compound  symmetry  system  method  mean atomic volume [Å3/atom]
orthorhombic Mo1 Si6 W2  C222  -  optB88-vdW  13.8
TaRuRhCo  Pmmm  at 7.5 GPa  vdW-DF-cx  13.3